{"formula": "cassiterite (O2Sn)", "case": "Bi at the Sn position (BiSn), charge -1, atom: Sn with 6 O at 2.01 to 2.09 Å, 3.3 Å from the defect", "xc": "PBEsol ΔSCF on r²SCAN geometries", "remark": "such values missed their lab check, which had only other elements", "core-level Sn 3d binding-energy shift (relative to the perfect crystal) [eV]": -0.50}
{"formula": "a-InGaZnO (In:Ga:Zn = 10:1:1)", "case": "O atom (bonded to 4 In; 3.37 Å from the defect) at an O vacancy (charge +2; the missing O was bonded to 3 In; nearest metals In at 2.1 Å, In at 2.3 Å, In at 2.5 Å, In at 2.9 Å and In at 3.4 Å)", "xc": "HSE06 on r²SCAN geometries", "remark": "such values missed their lab check; a learned potential made the glass; the sign means little, as η is near 1", "quadrupole coupling C_Q of ¹⁷O [MHz]": -2.41}
{"formula": "AlRu", "sg": "Pm-3m", "case": "Hf at the Al position (HfAl)", "xc": "PBEsol", "remark": "not checked against measurements", "formation energy relative to that of Hf's most stable site (extreme Ru-rich limit, where a native defect costs no energy) [eV]": 0.00, "formation energy relative to that of Hf's most stable site (extreme Al-rich limit, where a native defect costs no energy) [eV]": 0.00, "formation energy relative to that of Hf's most stable site (chemical potentials midway between their two extremes) [eV]": 0.00}
{"formula": "ferroelectric orthorhombic HfO2", "case": "Br interstitial defect (Br_i), in the lowest form on its migration path", "xc": "PBEsol", "remark": "a rival form or path lies close; not checked against measurements", "relaxation volume (charge +1, Fermi level at the valence band top) [Å³]": 17.9, "relaxation volume (charge +1, Fermi level at the conduction band bottom) [Å³]": 19.8}
{"formula": "fluorine incorporated in place of oxygen in a low-density amorphous InGaZnO4 network (mass density 5.24 g/cm³)", "case": "mean over sites, Fermi level at the conduction band minimum, against ½F2 and ½O2", "xc": "HSE06", "remark": "a learned potential made the glass; not checked against measurements; some of its traps are shallow in r2SCAN, and may ionise in a larger cell", "formation energy (charge -1) [eV]": 0.26}
{"formula": "AlHI* dissociation to AlI* + H* at the (111) surface of copper", "xc": "RPBE//rev-vdW-DF2", "remark": "an adsorbate has partly split; the top lies below the separated reactants or products", "activation barrier from the adsorbed reactant [eV]": -0.03}
{"formula": "amorphous SiOC (9 at.% C, no H, modeled as Si42C10O64)", "case": "one N2 molecule, at one cell's lowest site, centred 3.24 Å from the nearest atom of the undisturbed glass, closest contact N to O 3.20 Å", "xc": "r²SCAN+rVV10", "remark": "not checked against measurements; the glass is a bond-switching model; for the intact gas, which may also react with the glass", "solution energy (from the free gas, negative if bound) [eV]": -0.29, "zero-point correction to the solution energy [eV]": 0.02}
{"formula": "In-doped zinc-blende AlN (8.33% of cations replaced)", "case": "stress-free, one quasi-random Al44In4N48 cell", "xc": "HSE06 on r²SCAN+rVV10 geometries", "remark": "this method missed its lab check", "computed band gap (counting any defect levels) [eV]": 4.30}
{"formula": "gas-phase reaction NbEtCl4 → NbCl4 + Et", "xc": "a collision-limit estimate on PBE0-D3(BJ)", "remark": "not checked against measurements", "log10 of an upper bound on the high-pressure rate constant in s⁻¹ (200 °C)": 3.5, "log10 of an upper bound on the high-pressure rate constant in s⁻¹ (300 °C)": 6.3, "log10 of an upper bound on the high-pressure rate constant in s⁻¹ (400 °C)": 8.2}
{"formula": "F-terminated wurtzite ZnO(10-10) with 11.9 F/nm²", "case": "reaction Zn(N2H4)* + N2H4(g) → Zn(N2H4)2* at a top Zn atom (originally bonded to 4 F and 1 O), 1.34 nm² cell", "xc": "r²SCAN+rVV10", "remark": "not checked against measurements; a state may be metastable; the surface is metastable, as it has a lower form", "reaction energy of the ligand's uptake [eV]": -1.68}
{"formula": "interstitial H atom close to the interface between SiO2 and 4H-SiC(1-100)", "case": "0.9 Å into the amorphous SiO2 from interface 1, bonded to 1 O at charge +1, bonded to 1 O at charge -1", "xc": "HISS", "remark": "one site in one model; shallow levels aren't counted; the H stays a proton, with its electrons on the stack's own atoms", "stable charge with the Fermi level at the VBM of 4H-SiC [e]": 1, "stable charge with the Fermi level at the CBM of 4H-SiC [e]": -1}
{"formula": "α-quartz O2Si", "sg": "P3221", "case": "Ir interstitial defect (Ir_i), net spin 0 μB at charge +3 and 1 μB at charge +2, in a metastable form at charge +2", "xc": "r²SCAN", "remark": "an unsure charge correction; one charge would lose its carrier to a band; this method missed its lab check", "transition level above valence band (+3/+2) [eV]": -0.49, "transition level below conduction band (+3/+2) [eV]": 7.10}
{"formula": "the gas-phase dissociative electron attachment e⁻ + IrBr(CO) → IrBr⁻ + CO", "xc": "CCSD(T)//ωB97X-D3(BJ)", "remark": "not checked against measurements; a ground state's spin is unsure", "thermochemical threshold energy at 0 K [eV]": 0.42}
{"formula": "cyclo[C(CHCH3)CHCHCHCHCH](ads) + O(ads) → cyclo[C(CHCH2)CHCHCHCHCH](ads) + OH(ads) on Mo(321)", "xc": "rev-vdW-DF2", "remark": "this method missed its lab check", "activation barrier from the separately adsorbed reactants [eV]": 1.26}
{"formula": "two-atom system of uncharged K and Ir in free space", "case": "lowest electronic state found, relative to the separate atoms", "xc": "scalar-relativistic Hartree-Fock", "remark": "not checked against measurements; lacks spin-orbit coupling, which matters here", "interaction energy (1.6 Å apart) [eV]": 11.93, "interaction energy (1.8 Å apart) [eV]": 5.961, "interaction energy (2 Å apart) [eV]": 3.067, "interaction energy (2.2 Å apart) [eV]": 1.555}
{"formula": "tetragonal (P42/nmc) ZrO2 with Mg on 3.12% of the cation sites and compensating vacancies on 1.56% of the O sites", "case": "clamped to the polar phase's (111) plane at -2% biaxial strain, in its own lowest orientation, one quasi-random Zr31MgO63 cell", "xc": "HSE06 on r²SCAN+rVV10 geometries", "remark": "not checked against measurements", "computed band gap (counting any defect levels) [eV]": 5.65}
{"formula": "near-surface outward diffusion of atomic O in the Al-terminated Al3Ti(110) slab", "case": "1.4 O atoms/nm², from its most stable site 2.15 to 5 Å deep to that up to 2.15 Å deep", "xc": "rev-vdW-DF2 + harmonic transition-state theory", "remark": "not checked against measurements", "log10 of the rate constant in s⁻¹ (200 °C)": 10.4, "log10 of the rate constant in s⁻¹ (300 °C)": 10.8, "log10 of the rate constant in s⁻¹ (400 °C)": 11.0}
{"formula": "As-for-Si substitution at the (011) twin interface in TiSi2 with the C54 structure", "case": "most stable site, one solute atom per 1.13 nm², with a the shortest axis and c the longest", "xc": "r²SCAN", "shortest As-Ti distance from the solute [Å]": 2.55, "shortest As-Si distance from the solute [Å]": 2.56, "Bader charge of the As solute [e]": -0.98, "Voronoi volume of the As solute [Å³]": 14.9}
{"formula": "gas-phase dissociation GaMe2(SiMe3)⁻ → GaMe(SiMe3)⁻ + CH3", "xc": "ωB97M-V//ωB97X-D3(BJ)", "remark": "not checked against measurements", "dissociation energy at 0 K [eV]": 2.18}
{"formula": "the reaction CH3CO* + O* → CH2CO* + OH* on Ir(211)", "xc": "harmonic transition-state theory on rev-vdW-DF2", "remark": "this method missed its lab check on barriers; the barrier may be too low, as DFT didn't follow the whole path", "log10 of the forward rate constant in s⁻¹ (200 °C, per site at unit coverages)": -4.4, "log10 of the forward rate constant in s⁻¹ (300 °C, per site at unit coverages)": -1.7, "log10 of the forward rate constant in s⁻¹ (400 °C, per site at unit coverages)": 0.3, "log10 of the backward rate constant in s⁻¹ (300 °C, per site at unit coverages)": 0.7}
{"formula": "CH3CNHCH* dissociation to CH3CNHC* + H* at the (111) surface of rhodium", "xc": "harmonic transition-state theory on RPBE//rev-vdW-DF2", "log10 of the forward rate constant in s⁻¹ (200 °C)": 6.9, "log10 of the forward rate constant in s⁻¹ (300 °C)": 8.1, "log10 of the forward rate constant in s⁻¹ (400 °C)": 8.9, "log10 of the backward rate constant in s⁻¹ (300 °C, per site at unit coverages)": 8.2}
{"formula": "Hf–O bond breaking mediated by two HF in the HfO2 model compound Hf(OH)3-OHf(OH)3 in water", "case": "3 further explicit waters, etchant at 1 mol/L, its parts already together, a path on which the metal first binds the new group", "xc": "ωB97M-V/SMD//B3LYP-D4", "remark": "this method missed its lab check; includes the metal's uptake of water; the metal may hold too few waters; forms with a further bridge, which can be much lower, were left out", "electronic energy of the reactant complex relative to the separated reactants [kJ/mol]": -184.9, "electronic energy of the first transition state relative to the separated reactants (Hf-F forms and H transfer) [kJ/mol]": -173.3, "electronic energy of the first intermediate relative to the separated reactants (with the bond whole and a new group other than water on the metal) [kJ/mol]": -251.7, "electronic energy of the second transition state relative to the separated reactants (Hf-F forms and 2 H transfers) [kJ/mol]": -199.1, "electronic energy of the second intermediate relative to the separated reactants (with the bond whole and a new group other than water on the metal) [kJ/mol]": -299.4, "electronic energy of the third transition state relative to the separated reactants (2 H transfers) [kJ/mol]": -231.4}
{"formula": "amorphous In-Zn-O with In:Zn = 1:5", "case": "Zn atom (bonded to 4 O; 3.96 Å from the defect) at an O vacancy holding one H (charge -1; as H on metal; the missing O was bonded to 4 Zn; nearest metals Zn at 1.8 Å, Zn at 1.9 Å, Zn at 2.2 Å, Zn at 2.8 Å and Zn at 3.4 Å)", "xc": "r²SCAN", "remark": "such values missed their lab check; a learned potential made the glass; it may ionize in a larger cell; metals trap two of the electrons, and in HSE06 such forms are almost never as stable as charge +1", "quadrupole coupling C_Q of ⁶⁷Zn [MHz]": -22.4, "field-gradient asymmetry η": 0.76}
{"formula": "N on O's site in a stack of monoclinic HfO2(010) between Mo(110) electrodes with 5.6 more O per nm²", "case": "7.3 Å from the electrode's outer plane at interface 1, in the monoclinic HfO2, at a site bonded to 3 Hf, 9.4×10¹³ per cm²", "xc": "LAK", "remark": "one site in one model; not checked against measurements", "formation energy at the electrode's Fermi level (against N2 molecules and O2 molecules) [eV]": 3.87}
{"formula": "N2OSi2", "sg": "Cmc21", "case": "Cu at the Si position (CuSi), charge 0, spin 3/2, about C1 symmetry, nucleus: Cu with 1 O at 1.81 Å and 3 N at 1.87 to 1.89 Å, part of the defect and with the most spin", "xc": "r²SCAN on HSE06 geometries", "remark": "transition-metal guests' couplings missed their lab check; the orbital term is left out, and may be large", "axial ⁶³Cu hyperfine coupling b (A∥ = a + 2b) [MHz]": 25.2}
{"formula": "fcc Rh(111) under a monolayer of hexagonal BN", "case": "100 Å² surface cell", "xc": "r²SCAN + Boltzmann transport", "remark": "this method missed its lab check", "diffuseness 1 - p of electron scattering (share of drift momentum lost, 0 if specular)": 0.645, "added resistivity times thickness per surface of a thick film [μΩ cm nm]": 3.35}
{"formula": "amorphous sp²-BN", "case": "one Ar atom, at one cell's bottleneck, in a ring of 8 B and 8 N atoms, centred 1.28 Å from the nearest atom of the undisturbed glass, closest contact Ar to B 2.43 Å", "xc": "r²SCAN+rVV10", "remark": "the glass is a bond-switching model; bonds of the glass change", "length of the hop over the barrier [Å]": 7.7, "largest net move of an atom of the glass in the hop over the barrier [Å]": 0.2, "barrier of that single hop from its shallower side (at coarser settings) [eV]": 1.82, "barrier of that single hop from its deeper side (at coarser settings) [eV]": 2.32}
{"formula": "a-SiC:H (42 at.% H, Si40C44H60)", "case": "one Kr atom, at one cell's bottleneck, centred 1.64 Å from the nearest atom of the undisturbed glass, closest contact Kr to H 2.08 Å, at the transition state", "xc": "r²SCAN+rVV10", "remark": "the glass is a bond-switching model", "harmonic wavenumber of the guest with the glass held still (highest mode) [cm-1]": 200, "harmonic wavenumber of the guest with the glass held still (2nd highest mode) [cm-1]": 120}
{"formula": "gaseous Mo(CO)3(PMe3)", "case": "name: tricarbonyl(trimethylphosphine)molybdenum", "xc": "ωB97M-V without VV10//ωB97X-D3(BJ)", "dipole moment [D]": 7.34}
{"formula": "zincblende GeSi", "case": "vacancy–B defect pair (VSi–BSi), an ordered alloy, charge -1, spin 1, about Cs symmetry, nucleus: Si with 4 Ge at 2.40 to 2.42 Å, 4.44 Å from the atom with the most spin, mean of 2 alike", "xc": "r²SCAN on HSE06 geometries", "net spin on the atom (in its Voronoi cell) [electrons]": 0.055}
{"formula": "rhombohedral GeTe", "case": "erbium replacing germanium", "xc": "HSE06", "distance from the Er atom to its nearest neighbour, Te (charge +1) [Å]": 3.04, "displacement of the Er atom from the lattice site (charge +1) [Å]": 0.34}
{"formula": "a-InGaZnO (In:Ga:Zn = 1:3:2)", "case": "O atom (bonded to 2 Ga and 1 Zn; 3.59 Å from the defect) at interstitial H (charge -1; as a hydroxyl; nearest metals Zn at 2.4 Å, Zn at 2.5 Å, Ga at 2.5 Å, Zn at 2.8 Å and In at 3.1 Å)", "xc": "r²SCAN", "remark": "such values missed their lab check; a learned potential made the glass; metals trap two of the electrons, and in HSE06 such forms are almost never as stable as charge +1; includes a lasting rearrangement of the glass", "quadrupole coupling C_Q of ¹⁷O [MHz]": 4.74, "field-gradient asymmetry η": 0.75}